Calculations on the reaction Mo(cht)(CO)3 → C10H7MoO3* + H* (by C-H scission; Mo(cht)(CO)3 = tricarbonyl(cycloheptatriene)molybdenum) at a full inhibitor layer of acetic acid (bound by AcOH → C2H3O2* + ½ H2; 7.4 per nm²), less one molecule per cell, on bare tungsten(110) (1.48 nm² periodic slab model) with r²SCAN+rVV10 (remark: not checked against measurements; a product has no bond to the surface, and might desorb) yield a reaction energy (from the separated reactants to the adsorbed products) of 0.01 eV.
With rev-vdW-DF2, we obtain for decomposition of surface-bound CHOH to COH* and H* on Ru/Si-terminated CsCl-type RuSi (110) (remark: not checked against measurements) a reaction energy (each species adsorbed separately) of 0.14 eV.
Calculations on the reaction CH2CHCH* → CHCHCH* + H* on Si-terminated MnP-type RhSi(011) (axes b < a < c) with RPBE//rev-vdW-DF2 (remark: not checked against measurements) yield a reaction energy (each species adsorbed separately) of 0.24 eV.
Calculations on the etch step *IrF5 + *F → IrF6(g) (the Ir is an adatom, and takes F from the terrace) on Ir(111) with 3.9×10¹⁴ F/cm² on its terrace (in-plane supercell area: 1.02 nm2) with rev-vdW-DF2//r²SCAN+rVV10 (remark: not checked against measurements) yield a reaction energy (to the adsorbed product in its lowest form found) of 0.34 eV.
Calculations on the reaction Si2H5* + H* → SiH2* + SiH4(g) (elimination from an adsorbed fragment; the group's SiH3 leaves with the other site's H, and its Si atom bonds to that site) at the two atoms of one dimer (Si-Si2H5 and Si-H) on Si(001)-(2×1):H surface, apart from the reacting sites (2.36 nm² simulation cell) with r²SCAN+rVV10 (remark: not checked against measurements) yield a reaction energy (to the separated products) of 1.35 eV, a reaction energy (to the adsorbed products, before desorption) of 1.12 eV and a desorption energy of the gaseous product of 0.23 eV.
With optB88-vdW//r²SCAN+rVV10, we obtain for the reaction Ru(C6H6)(chd·H)* + H2 → Ru(chd·H)(H2)* + C6H6 (with the co-reactant's H-H bond parted) on amorphous Si3N4 with 4.3 NH2 and 4.3 NH per nm², carrying the product of N-H* + Ru(C6H6)(chd) → N-Ru(C6H6)(chd·H)* (1.16 nm² periodic slab model) (remark: not checked against measurements; its edge-sharing tetrahedra may be unusually reactive; one patch of a glass that a learned potential made; the precursor's own reaction is doubtful; the slab has a lower form) a reaction energy (from the separated reactants to the adsorbed products) of -0.47 eV, a reaction energy (from the separated reactants to the separated products) of 0.58 eV and a desorption energy of the gaseous product of 1.04 eV.
With ωB97M-V//r²SCAN+rVV10, we obtain for the reaction [C4H4N]* + HfCl4 → Cl* + [C4H4N]HfCl3 at a full inhibitor layer of pyrrole (bound by pyrrole + OH* → C4H4N* + H2O; 3.3 per nm²) on amorphous HfO2 with 6.7 OH per nm² (1.19 nm² cell) (remark: not checked against measurements; in the adsorbed product the ligand only bridges to the surface; one patch of a glass that a learned potential made; other bonds change too) a reaction energy (from the separated reactants to the adsorbed products) of -1.11 eV.
With HSE06-D3(BJ)//r²SCAN+rVV10, we obtain for the reaction Cl* + H* → HCl(g) (recombinative desorption) at two neighbouring rebonded atoms at a step's foot (Ge-Cl and Ge-H) on otherwise bare Si(001)-2×1 surface with rebonded SB-type steps (4.73 nm² simulation cell) (remark: not checked against measurements; a structure isn't fully relaxed; the steps were kept buckled, though a level form with spins is lower in some methods) a reaction energy (to the separated products) of 2.08 eV.